| formula | space group | method | modulus of rigidity [GPa] | Young's modulus (Y) [GPa] |
|---|---|---|---|---|
| VWCoNiB2 | Pmn2_1 | r²SCAN | 194 | 484 |
| ordered CsRbBa0.5Sr0.5ThO4 | P2 | r²SCAN | 31 | 80 |
| CaPb2S3 | C2/m | r2SCAN+rVV10 | 34 | 87 |
| Cs2Hf8NiBe7HgTe8 | P1 | r2SCAN+rVV10 | 33 | 80 |
| NaLuF4 | P3 | r²SCAN | 48 | 123 |
| Gd2MoO6 | C2/c | r²SCAN | 55 | 142 |
| Na5TlO4 | Pbca | r²SCAN | 25 | 65 |
| Ta2ReGe | P4/nmm | r²SCAN | 119 | 301 |
| Ca3Zn3Al10Te20 | P1 | r²SCAN | 18 | 45 |
| NaCu2Sn | R-3m | r2SCAN+rVV10 | 11 | 28 |
| GeWO5 | P4/n | r²SCAN | 51 | 118 |
| MnZn15Ge16SbAs24P7 | P1 | r²SCAN | 44 | 110 |
| Ba3Ir2O9 | P-3m1 | r²SCAN | 44 | 112 |
| Pd3Au7 | C2/m | r²SCAN | 31 | 87 |
| Sr5Ta4O15 | P-3m1 | r²SCAN | 63 | 164 |
| RbTi3N4 | P6_3/mmc | r²SCAN | 110 | 274 |
| NbIr3PdAl | C2/m | r²SCAN | 138 | 353 |
| BiCu2O4 | I4_1/a | r2SCAN+U+rVV10 | 50 | 135 |
| T2-MgAl2C2 | P-3m1 | PBEsol | 95 | 231 |
| SrB2Se4 | Cccm | r²SCAN | 24 | 61 |
| (H2S)2(As4S4) | P-1 | r2SCAN+rVV10 | 5 | 12 |
| Co9Ge4B2 | I-42m | r²SCAN | 94 | 245 |
| Ac4Ni3Ir | Pmm2 | r²SCAN | 17 | 47 |
| Y2AlCr2F15 | R-3 | r²SCAN | 29 | 57 |
| Li3Zn14Ni13Si2O32 | C2/m | r2SCAN+U | 78 | 206 |
| BiScSe | P4/nmm | r2SCAN+rVV10 | 35 | 87 |
| HfCo15Ga16 | Fm-3m | r²SCAN | 71 | 188 |
| Y6Al2N | Fm-3m | r2SCAN+rVV10 | 46 | 112 |
| Rb5SiO4(OH) | C2/m | r²SCAN | 14 | 38 |
| Ti3W2C4N | R-3m | r²SCAN | 209 | 517 |
| BiAlSn6O16 | P2 | r²SCAN | 90 | 234 |
| TaW2Mo2 | I4/mmm | r²SCAN | 136 | 352 |